Simulation summary

When cubic Ba2PtNiZn6 (Fm-3m) is calculated with DFT-PBEsol, the computed band gap is 0.00 eV.
When CrPt4Ni3 (I4/mmm) is calculated with PBEsol+DMFT, the largest lasting moment of a d shell in the paramagnet is 2.652 μB and the largest instantaneous moment of a d shell is 3.123 μB.
When monoclinic C14H24N2NiO15P4 (C2/c) (under 1 GPa) is calculated with rVV10, the largest spin moment on one atom is 1.589 μB.
We ran MS-PBEl on trigonal TiAg4Cu5 (P3m1) and found that its density of states within about 0.2 eV of the Fermi level is 0.415 states/eV per atom.
When monoclinic MgCd2Sc6Al3 (C2/m) is calculated with DFT-HSE06, the volume is 20.7 Å³ per atom.
When rhombohedral InB4NP4 (R3m) is calculated with AM05, the density of states within about 0.2 eV of the Fermi level is 0.134 states/eV per atom.
We ran PET-OMat-S (machine-learned potential) on cubic TiTcPtAl (F-43m) and found that its shear modulus (Hill average) is 104.2 GPa, its Young's modulus (Hill average) is 266.1 GPa, its elastic constant C11 is 341.3 GPa, its elastic constant C12 is 127.9 GPa, its elastic constant C44 is 102.5 GPa and its Poisson's ratio (Hill average) is 0.277.
We ran PET-OMat-S (machine-learned potential) on rhombohedral AuAg6 (R-3m) (under 7.5 GPa) and found that its volume is 16.8 Å³ per atom.
We ran MS2 on rhombohedral MnZrO3 (R3c) ((0001) in-plane biaxial strain of +1.5%) and found that its computed smallest direct gap is 2.537 eV.
As measured, unstrained SnO2 (P42/mnm) has an electron mass of 0.3 m_e (density-of-states). When rutile SnO2 (P42/mnm) (+3% biaxial strain in the (100) plane) is calculated with r2SCAN+rVV10, the electron effective mass is 0.19 electron masses.
When InAl7P2As6 (Pm) is calculated with DFT-HSE06, the volume is 22.9 Å³ per atom.
We ran DFT-r2SCAN on tetragonal BaYSe2H (P4/mmm) and found that its electron effective mass is 0.45 electron masses.
We ran DFT-HSE06 on hexagonal SrHOCl (P6_3mc) ((11-20) in-plane biaxial strain of +0.75%) (remark: doubtful) and found that its hole mass (harmonic mean over directions) is 1.787 m_e.
We ran DFT-PBEsol on monoclinic CaS2O5 (C2/c) and found that its formation energy is -1.83 eV per atom.
When orthorhombic TaRh2 (Cmmm) ((100) in-plane biaxial strain of -0.75%) is calculated with DFT-r2SCAN, the density of states within about 0.2 eV of the Fermi level is 0.441 states/eV per atom, the energy relative to the unstrained cell is 2.049 meV/atom and the mean in-plane stress, positive in tension is -2.885 GPa.
When tetragonal Sr2PtPd3Ga4 (P-4m2) is calculated with PET-OMat-S (machine-learned potential), the lowest optical phonon at the zone centre (negative if imaginary) is 47.43 cm⁻¹.
We ran PBEsol+DMFT on tetragonal RuFe2ZnC (P4/mmm) (uniaxially strained by +3.6% along [001], zero transverse strain) and found that its largest lasting moment of a d shell in the paramagnet is 1.456 μB, its largest instantaneous moment of a d shell is 2.120 μB and its mass enhancement of the quasiparticles is 3.973.
When tetragonal Rb2CaMgSb2 (P-4m2) (cell parameters taken from Rb2CaMgBi2) is calculated with LDA (VWN), the computed smallest direct gap is 0.908 eV.
We ran DFT-HSE06 on rhombohedral KZrS2 (R-3m) and found that its density of states within about 0.2 eV of the Fermi level is 0.328 states/eV per atom and its mean Fermi velocity is 6.297 10⁵ m/s.
When rhombohedral Sc2InS (R-3m) is calculated with DFT-r2SCAN, the formation energy is -1.35 eV per atom.
When Lu2Co3NiSi4 (C222) is calculated with BEEF-vdW (remark: doubtful: it includes the strain energy of another functional's geometry), the formation energy is -0.74 eV per atom.
We ran DFT (LDA) on rhombohedral AgSn2Sb (R-3m) ((0001) plane strained biaxially by -1.5%, remaining dimensions unchanged) and found that its density of states within about 0.2 eV of the Fermi level is 0.403 states/eV per atom, its mean Fermi velocity is 9.949 10⁵ m/s, its energy relative to the unstrained cell is 5.159 meV/atom and its mean in-plane stress, positive in tension is -2.269 GPa.
When tetragonal TiFe2Al (P4/mmm) is calculated with DFT-PBEsol, the formation energy is -0.44 eV per atom.
We ran PBEsol+DMFT on hexagonal MoS2 (P-6m2) and found that its largest lasting moment of a d shell in the paramagnet is 0.069 μB and its largest instantaneous moment of a d shell is 1.719 μB.